AlY$_{2}$LaO$_{6}$ [P2$_{1}$]
functional: a learned potential, on a structure that the potential relaxed and DFT didn't
mean atomic volume of the structure optimised with a machine-learned potential and not with DFT: 14.01 A^3/atom
energy of formation ΔE$_{f}$ from a machine-learned interatomic potential at the geometry optimized with that potential rather than DFT: -3.810 eV atom⁻¹
ΔE$_{MLIP}$ vs. competing phases (MLIP-relaxed, not DFT-relaxed): 65 meV per atom

VZrO$_{3}$ [R3c]
functional: r2SCAN+U
net magnetic moment μ: 0.00 μB per atom

Co$_{2}$KN$_{2}$(001) surface [I4/mcm], non-spin-polarized
functional: DFT-PBEsol
surface energy per unit area: 0.35 J m-2

Cr$_{3}$NiO$_{6}$ [Pc]
functional: r2SCAN+U
V/N: 9.6 A^3/atom

Nb$_{2}$RuO$_{7}$ [C2/c]
functional: r2SCAN+rVV10
net magnetic moment μ: 0.00 μB per atom

hulsite (Fe$_{3}$O$_{5}$B)
functional: r2SCAN+U
net magnetisation per magnetic atom with non-collinear spins allowed: 0.17 Bohr magnetons

LuFe2CrO6 [P1]
functional: r2SCAN+U
bulk elastic modulus: 201 GPa

InWO3 [P-1], no spin
functional: DFT-r2SCAN
calculated energy band gap: 0.00 eV

Sn$_{3}$PtTa$_{2}$ [Cmcm]
functional: DFT-r2SCAN
net magnetic moment μ: 0.00 μB per atom

K3SrNb2Mo2O12 [C2/c]
functional: DFT-r2SCAN
bulk elastic modulus: 194 GPa

YFeSc2O6 [P-1]
functional: r2SCAN+U
mass density: 4.50 g/cm^3
signed distance to the hull of all other phases (positive above): 43 meV per atom

Ta$_{2}$CuO$_{6}$ [P2$_{1}$/c]
functional: DFT-r2SCAN
net magnetic moment μ: 0.00 μB per atom

alpha-SeO$_{2}$
functional: DFT-r2SCAN
mass density: 4.05 g/cm^3
cohesive energy: 3.44 eV atom⁻¹
expt.: density 4.161 g/cm³ (downeyite, X-ray)

OsRe$_{4}$C [Pmm2], compare: mixture
functional: DFT (LDA)
V$_{0}$ (LDA): 12.69 A^3/atom
E$_{form}$ calculated within the LDA: -0.073 eV atom⁻¹

CrN$_{2}$ [P$\bar{6}$m2]
functional: DFT-r2SCAN
V/N: 7.8 A^3/atom

Al$_{4}$GeC$_{2}$ [C2/m]
functional: DFT-r2SCAN
V/N: 15.4 A^3/atom

Cs3BaI5 [Cm]
functional: DFT-r2SCAN
calculated energy band gap: 4.05 eV

Ni2Hf2Ti3O12 [Pc]
functional: a test of r2SCAN+U's magnetic order (no splitting calculated)
remark: not an altermagnet
mean altermagnetic spin-splitting energy calculated with the HSE06 hybrid functional: 0.000 eV

τ-Al$_{3}$Co$_{20}$B$_{6}$
functional: DFT-PBEsol
net magnetic moment μ: 0.60 μB per atom
expt.: saturation moment per atom 0.41 μB (Cr23C6 type)

In$_{3}$ScO$_{3}$ [R3]
functional: DFT-r2SCAN
net magnetic moment μ: 0.00 μB per atom

MgBaAsF [P6$_{3}$mc]
functional: AFQMC on cohesion (with the RPA's size correction)
auxiliary-field QMC cohesive energy E$_{coh}$: 4.04 eV atom⁻¹
correlation share of E$_{coh}$: 31 %

Mg3SbP [P4/nmm]
functional: r2SCAN+rVV10
ΔH$_{f}$: -0.52 eV atom⁻¹

Ca2Sn [P-62m], start: HSE06
functional: G0W0 from HSE06 with spin-orbit coupling
E$_{inv}$ (G0W0, negative for inverted bands): 0.61 eV

Sn$_{5}$Nb$_{3}$La$_{2}$ [Fmmm], non-spin-polarized
functional: DFT-r2SCAN
V/N: 25.2 A^3/atom